When a Ga atom (bonded to 4 O at 1.82 to 1.89 Å) in a-Ga-Zn-O (cation ratio Ga:Zn = 5:1) (defect-free, quenched sample 4) is calculated with HSE06 on r²SCAN geometries (remark: such values missed their lab check; a learned potential made the glass), the ⁷¹Ga NMR quadrupolar coupling parameter C_Q is -15.2 MHz. When a Ga atom (bonded to 4 O at 1.80 to 1.85 Å) in amorphous In-Ga oxide (In:Ga = 1:5) (defect-free, quenched sample 8) is calculated with HSE06 on r²SCAN geometries (remark: such values missed their lab check; a learned potential made the glass), the ⁷¹Ga NMR quadrupolar coupling parameter C_Q is -11.0 MHz. We ran LAK on r²SCAN geometries on a Ga atom (bonded to 4 O; to 5 O without the defect; 2.28 Å from the defect) at an O vacancy (charge +2; the missing O was bonded to 3 Ga; nearest metals Ga at 1.4 Å, Ga at 2.0 Å, Ga at 2.3 Å, Ga at 2.7 Å and Ga at 3.3 Å) in amorphous Ga2O3 (remark: such values missed their lab check; a learned potential made the glass) and found that its ⁷¹Ga NMR quadrupolar coupling parameter C_Q is -24.0 MHz. When a Ga atom (bonded to 4 O; 3.81 Å from the defect) at an O vacancy with one H 3.1 Å away (charge -1; as H on metal; the missing O was bonded to 3 Ga; the metals nearest to the vacant site are Ga at 1.6 Å, Ga at 2.3 Å, Ga at 2.6 Å, Ga at 3.0 Å and Zn at 3.2 Å) in amorphous InGaZnO_x (In/Ga/Zn molar ratio 1/4/1) is calculated with LAK on r²SCAN geometries (remark: such values missed their lab check; a learned potential made the glass; it may ionize in a larger cell; metals trap two of the electrons, and in HSE06 such forms are almost never as stable as charge +1; includes a lasting rearrangement of the glass), the ⁷¹Ga NMR quadrupolar coupling parameter C_Q is 36.0 MHz. We ran DFT-r2SCAN on a Ga atom (bonded to 4 O at 1.84 to 1.92 Å) (the higher in coupling of 2 such) in amorphous InGaZnO_x (In/Ga/Zn molar ratio 2/3/1) (defect-free, quenched sample 6) (remark: such values missed their lab check; a learned potential made the glass) and found that its ⁷¹Ga NMR quadrupolar coupling parameter C_Q is 22.0 MHz and its EFG tensor asymmetry is 0.60. When a Ga atom (bonded to 4 O; 3.77 Å from the defect) at an O vacancy (charge +2; the missing O was bonded to 2 Ga and 1 Zn; nearest metals Ga at 2.0 Å, Ga at 2.3 Å, Zn at 2.5 Å, Ga at 3.1 Å and Ga at 3.4 Å) in a-Ga-Zn-O (cation ratio Ga:Zn = 2:1) is calculated with HSE06 on r²SCAN geometries (remark: such values missed their lab check; a learned potential made the glass; includes a lasting rearrangement of the glass; the sign means little, as η is near 1), the ⁷¹Ga NMR quadrupolar coupling parameter C_Q is 21.3 MHz. When a Ga atom (bonded to 5 O at 1.84 to 2.11 Å) in a-In-Ga-O (cation ratio In:Ga = 1:2) (defect-free, quenched sample 7) is calculated with DFT-r2SCAN (remark: such values missed their lab check; a learned potential made the glass), the ⁷¹Ga NMR quadrupolar coupling parameter C_Q is 14.9 MHz and the EFG tensor asymmetry is 0.34. When a Ga atom (bonded to 5 O; 3.34 Å from the defect) at two interstitial H from a split H2 (charge 0; as one H on metal and a hydroxyl; the metals nearest to either H are Zn at 1.7 Å, Zn at 1.7 Å, Zn at 2.3 Å, Ga at 2.4 Å and Ga at 2.6 Å) in amorphous InGaZnO4 of low density (5.53 g/cm³) is calculated with LAK on r²SCAN geometries (remark: such values missed their lab check; a learned potential made the glass), the ⁷¹Ga NMR quadrupolar coupling parameter C_Q is 18.2 MHz. We ran HSE06 on r²SCAN geometries on a Ga atom (with a share of the trapped electrons; neighbours O at 1.90, 1.90 and 1.91 Å; nearest metal In at 2.76 Å; 1.7 Å from the defect) at an O vacancy holding one H (charge -1; as H on metal; the missing O was bonded to 1 In and 2 Ga; nearest metals Ga at 1.7 Å, Ga at 1.9 Å, In at 1.9 Å, In at 3.2 Å and In at 3.3 Å) in a-In-Ga-O (cation ratio In:Ga = 2:1) (remark: such values missed their lab check; a learned potential made the glass; it may ionize in a larger cell; metals trap two of the electrons, and in HSE06 such forms are almost never as stable as charge +1) and found that its ⁷¹Ga NMR quadrupolar coupling parameter C_Q is 16.6 MHz and its EFG tensor asymmetry is 0.74. When a Ga atom (bonded to 5 O; to 4 O without the defect; 3.92 Å from the defect) at an O vacancy with one H 2.1 Å away (charge -1; as H on metal; the missing O was bonded to 1 In, 1 Ga and 1 Zn; the metals nearest to the vacant site are Zn at 1.5 Å, Ga at 1.6 Å, In at 2.4 Å, Ga at 3.1 Å and Zn at 3.3 Å) in amorphous InGaZnO_x (In/Ga/Zn molar ratio 1/3/2) is calculated with LAK on r²SCAN geometries (remark: such values missed their lab check; a learned potential made the glass; the structure isn't a minimum in HSE06; metals trap two of the electrons, and in HSE06 such forms are almost never as stable as charge +1; the sign means little, as η is near 1), the ⁷¹Ga NMR quadrupolar coupling parameter C_Q is 9.0 MHz. When a Ga atom (neighbours O at 1.85, 1.86, 1.86, 2.04 and 2.15 Å; nearest metal Ga at 2.94 Å; 2.53 Å from the defect) at interstitial H (charge +1; as a hydroxyl; nearest metals Ga at 2.5 Å, In at 2.6 Å, In at 2.9 Å, Ga at 3.1 Å and Ga at 3.2 Å) in a-In-Ga-O (cation ratio In:Ga = 1:1) is calculated with HSE06 on r²SCAN geometries (remark: such values missed their lab check; a learned potential made the glass), the ⁷¹Ga NMR quadrupolar coupling parameter C_Q is 24.3 MHz and the EFG tensor asymmetry is 0.74. When a Ga atom (bonded to 4 O; 2.98 Å from the defect) at an O vacancy holding two H (charge +2; as one H on metal and a hydroxyl; the missing O was bonded to 2 Ga and 1 Zn; nearest metals Ga at 1.9 Å, Ga at 1.9 Å, Ga at 3.5 Å, Zn at 3.8 Å and Ga at 3.8 Å) in a-Ga-Zn-O (cation ratio Ga:Zn = 1:1) is calculated with DFT-r2SCAN (remark: such values missed their lab check; a learned potential made the glass; includes a lasting rearrangement of the glass), the ⁷¹Ga NMR quadrupolar coupling parameter C_Q is 13.1 MHz and the EFG tensor asymmetry is 0.65. We ran HSE06 on r²SCAN geometries on a Ga atom (bonded to 4 O at 1.82 to 1.90 Å) in a-Ga-Zn-O (cation ratio Ga:Zn = 1:5) (defect-free, quenched sample 5) (remark: such values missed their lab check; a learned potential made the glass) and found that its ⁷¹Ga NMR quadrupolar coupling parameter C_Q is 12.6 MHz. When a Ga atom (bonded to 4 O; 3.41 Å from the defect) at an O vacancy holding two H (charge 0; as two H on metals; the missing O was bonded to 1 Ga and 3 Zn; nearest metals Ga at 1.8 Å, Zn at 2.1 Å, Zn at 2.2 Å, Zn at 3.1 Å and Zn at 3.2 Å) in a-Ga-Zn-O (cation ratio Ga:Zn = 1:2) is calculated with LAK on r²SCAN geometries (remark: such values missed their lab check; a learned potential made the glass; includes a lasting rearrangement of the glass), the ⁷¹Ga NMR quadrupolar coupling parameter C_Q is 16.2 MHz. We ran LAK on r²SCAN geometries on a Ga atom (bonded to 4 O; 3.92 Å from the defect) at interstitial H (charge +1; as a hydroxyl; nearest metals Ga at 2.3 Å, Ga at 2.4 Å, In at 2.8 Å, Ga at 2.9 Å and In at 3.0 Å) in amorphous InGaZnO_x (In/Ga/Zn molar ratio 1/2/1) (remark: such values missed their lab check; a learned potential made the glass; includes a lasting rearrangement of the glass) and found that its ⁷¹Ga NMR quadrupolar coupling parameter C_Q is -12.7 MHz. When a Ga atom (neighbours O at 1.86, 1.88, 1.90, 2.00 and 2.15 Å; nearest metal Ga at 2.96 Å; 2.19 Å from the defect) at an O vacancy (charge +2; the missing O was bonded to 3 In and 1 Ga; nearest metals In at 2.0 Å, In at 2.0 Å, Ga at 2.2 Å, In at 2.6 Å and Ga at 3.7 Å) in amorphous In-Ga oxide (In:Ga = 3:1) is calculated with HSE06 on r²SCAN geometries (remark: such values missed their lab check; a learned potential made the glass; the sign means little, as η is near 1), the ⁷¹Ga NMR quadrupolar coupling parameter C_Q is 13.7 MHz and the EFG tensor asymmetry is 0.97. When a Ga atom (bonded to 5 O; 3.20 Å from the defect) at an O vacancy holding one H (charge +1; as H on metal; the missing O was bonded to 1 In, 1 Ga and 2 Zn; nearest metals Ga at 1.9 Å, Zn at 2.3 Å, In at 2.5 Å, Zn at 2.6 Å and Ga at 3.2 Å) in amorphous InGaZnO_x (In/Ga/Zn molar ratio 3/2/1) is calculated with HSE06 on r²SCAN geometries (remark: such values missed their lab check; a learned potential made the glass; includes a lasting rearrangement of the glass), the ⁷¹Ga NMR quadrupolar coupling parameter C_Q is 17.7 MHz.